Computed values

Compound, Symmetry, Case, Theory, Result
Fe3Pt2Pd3, P-4m2, -, PBEsol, lattice parameter a 3.792 angstrom; c-axis length 7.633 angstrom; theoretical density 13.27 g/cm3; mean nearest-neighbour distance 2.667 angstrom; shortest bond length from Pd to its first coordination sphere 2.652 angstrom; distance from palladium to the furthest atom in its first coordination sphere 2.728 angstrom
CuAgB2Se4, I-4, +1% biaxial strain in the (001) plane, HSE06, lattice parameter a 5.597 angstrom; c-axis length 9.290 angstrom; theoretical density 5.808 g/cm3; mean nearest-neighbour distance 2.196 angstrom; shortest bond length from Cu to its first coordination sphere 2.497 angstrom; distance from copper to the furthest atom in its first coordination sphere 2.497 angstrom